Calculated properties

With DFT-HSE06, we obtain for selenium on the chlorine site (14-fold site) in YH$_{6}$Cu$_{3}$O$_{6}$Cl$_{3}$ (space group P-3m1) (1 in 6) (remark: not the ground state) a calculated HOMO-LUMO energy gap ΔE$_{HL}$ of 1.183 eV, a total spin moment per cell of 6.998 μB and a largest on-site spin moment of 0.753 μB.
With rVV10, we obtain for the neutral hydrogen interstitial in PdTe$_{4}$ (palladium telluride) (space group P-1) (30-atom cell) a greatest distance moved by any host atom of 0.272 Å.